DFT results

[MACE-MPA-0 (machine-learned potential)] CsO4Rb2Tc in I-4: min. optical phonon freq. at Γ (imag. as negative) = 47.95 cm^-1